Computed values

Crystal; Space group; Case; Theory; Work function [eV]
(111) AcH₂ surface; Fm3̄m; 16.9 Å slab; DFT-r2SCAN; 2.24
MnNiAgGa; P4mm; (110) surface, 8.1 Å film; DFT-PBE; 4.36
B6P; R-3m; (10-11) surface, 9.5 Å film; DFT (LDA); 6.01
(110) NbP surface; I4₁md; 5.9 Å slab; DFT (LDA); 4.24